Compound  Symmetry  Case  Method  Remark  Result  experiment
Ba3SrSi8  Cmmm  -  DFT (PBEsol)  -  N(E) within ~0.4 eV of EF 0.512 states/eV per atom  -
VW  I41/amd  -  DFT (PBE)  doubtful  N(E) within ~0.4 eV of EF 0.862 states/eV per atom  -
ScRe6Sn6  P6/mmm, #191  -  DFT (PBE)  -  N(E) within ~0.4 eV of EF 0.883 states/eV per atom  -
FeTe  Cmme  +2.4% biaxial strain in the (001) plane, other dimensions held  DFT-LDA  -  N(E) within ~0.4 eV of EF 0.843 states/eV per atom; largest on-site spin moment 1.946 μB  unstrained FeTe (P4/nmm): ordered moment = 2 μB (for Fe, approximate, slightly off-stoichiometric)
spinel CoNi2S4  Fd-3m, #227  under 4 GPa pressure  DFT-LDA  -  N(E) within ~0.4 eV of EF 0.488 states/eV per atom  -
orthorhombic AgF2  -  -  rev-vdW-DF2  -  N(E) within ~0.4 eV of EF 0.573 states/eV per atom  -
LiPbTiH6  I-4m2, #119  -  vdW-DF-cx  doubtful: the average over energy may be far from the value at the Fermi level itself, and can even change the other way  N(E) within ~0.4 eV of EF 0.330 states/eV per atom; spin polarisation of the electronic states near the Fermi level 45.55 %  -
VSn3S7Se  P3m1  +2% biaxial strain in the (0001) plane, other dimensions held  rev-vdW-DF2  -  N(E) within ~0.4 eV of EF 0.319 states/eV per atom; spin polarisation of the electronic states near the Fermi level 70.43 %; largest on-site spin moment 1.324 μB; total energy per atom referenced to zero strain 7.081 meV/atom; mean in-plane stress (negative in compression) 2.476 GPa  -
HfNb3O8  Pmmm, #47  -  DFT (PBE)  -  N(E) within ~0.4 eV of EF 0.477 states/eV per atom  -
Nb3CN2  C2/m, #12  -2.25% biaxial strain parallel to (001)  rSCAN  -  N(E) within ~0.4 eV of EF 0.415 states/eV per atom; total energy per atom referenced to zero strain 17.66 meV/atom; mean in-plane stress (negative in compression) -10.93 GPa  -
FeCo3S8  R-3, #148  -  DFT (PBE)  -  N(E) within ~0.4 eV of EF 0.484 states/eV per atom; spin polarisation of the electronic states near the Fermi level 45.32 %; largest on-site spin moment 0.723 μB  -
Ti8Si5Ge3  Pm, #6  -  DFT (PBE)  -  N(E) within ~0.4 eV of EF 0.721 states/eV per atom  -
HfWN2  P-6, #174  -  WC  -  N(E) within ~0.4 eV of EF 0.135 states/eV per atom  -
SnCdO2  P4mm, #99  under 2 GPa pressure  DFT (PBEsol)  doubtful: the average over energy may be far from the value at the Fermi level itself, and can even change the other way  N(E) within ~0.4 eV of EF 0.305 states/eV per atom  -
In5GaBi6  P-4m2, #115  +1.5% biaxial strain parallel to (100)  DFT (PBEsol)  doubtful  N(E) within ~0.4 eV of EF 0.271 states/eV per atom; total energy per atom referenced to zero strain 1.974 meV/atom  -
Si7C  C2/m  +1.5% biaxial strain in the (001) plane  GFN1-xTB (tight binding)  -  N(E) within ~0.4 eV of EF 0.120 states/eV per atom  -
NbW3Te8  Pm, #6  -  DFT (PBEsol)  -  N(E) within ~0.4 eV of EF 0.347 states/eV per atom  -
ZrNb5N6  R32, #155  under 6 GPa pressure  DFT (PBEsol)  -  N(E) within ~0.4 eV of EF 0.275 states/eV per atom  -
AuAgSn2  P3m1, #156  -  DFT (PBE)  -  N(E) within ~0.4 eV of EF 0.371 states/eV per atom  -
HfZrTi2Se8  Pmm2, #25  +2% biaxial strain parallel to (001)  DFT (PBEsol)  doubtful: the average over energy may be far from the value at the Fermi level itself, and can even change the other way  N(E) within ~0.4 eV of EF 0.333 states/eV per atom  -
Fe  I4/mmm  -  r2SCAN meta-GGA  -  N(E) within ~0.4 eV of EF 1.102 states/eV per atom; largest on-site spin moment 2.452 μB  Fe (fcc, Fm-3m): ordered moment = 0.7 μB (for Fe, metastable fcc phase)
WIr3O8  P2/m, #10  -  DFT (PBEsol)  -  N(E) within ~0.4 eV of EF 0.490 states/eV per atom  -
Ti3VS5Se3  P3m1, #156  keeping the Mo3VS5Se3 lattice  optB86b-vdW  -  N(E) within ~0.4 eV of EF 0.516 states/eV per atom; spin polarisation of the electronic states near the Fermi level -1.21 %; largest on-site spin moment 0.709 μB  -
Al3In3N4P2  Amm2  -  r2SCAN+D3(BJ)  doubtful: the average over energy may be far from the value at the Fermi level itself, and can even change the other way  N(E) within ~0.4 eV of EF 0.147 states/eV per atom  -
NbMo2WSe8  Pmm2, #25  +1.5% biaxial strain parallel to (010)  rVV10  -  N(E) within ~0.4 eV of EF 0.363 states/eV per atom; total energy per atom referenced to zero strain 5.686 meV/atom; mean in-plane stress (negative in compression) 2.698 GPa  -
Hg4Cr2As3I3  Pm, #6  -1.5% biaxial strain parallel to (100)  DFT-LDA  -  N(E) within ~0.4 eV of EF 0.250 states/eV per atom; spin polarisation of the electronic states near the Fermi level 72.69 %; largest on-site spin moment 4.254 μB  -
MnTaO2Se2  Cmmm  -  DFT-LDA  -  N(E) within ~0.4 eV of EF 0.318 states/eV per atom; largest on-site spin moment 3.558 μB  -
WSn3STe7  Pm, #6  -  r2SCAN+rVV10  -  N(E) within ~0.4 eV of EF 0.436 states/eV per atom  -
RbOs2S6  Fd-3m, #227  keeping the CsOs2S6 lattice  DFT (PBE)  -  N(E) within ~0.4 eV of EF 0.979 states/eV per atom  -
Nb5P6  P63/mcm, #193  +1.5% biaxial strain parallel to (0001)  DFT (PBE)  -  N(E) within ~0.4 eV of EF 0.462 states/eV per atom  -
Li3FeN2  Ibam, #72  under 8 GPa pressure  DFT (PBEsol)  -  N(E) within ~0.4 eV of EF 0.397 states/eV per atom; spin polarisation of the electronic states near the Fermi level -19.26 %; largest on-site spin moment 0.333 μB  -
W3MoGeSi7  Cm  +2.4% biaxial strain in the (001) plane  DFT (PBEsol)  -  N(E) within ~0.4 eV of EF 0.175 states/eV per atom; total energy per atom referenced to zero strain 23.83 meV/atom; mean in-plane stress (negative in compression) 11.27 GPa  -